We ran HSE06 on interstitial Mn in Al₂SbAs (space group P4̄m2) (ordered alloy) and found that its nearest-neighbour distance d_NN of Mn (neighbour: Al), charge +2 is 2.79 angstrom and its nearest-neighbour distance d_NN of Mn (neighbour: Al), charge +1 is 2.65 angstrom.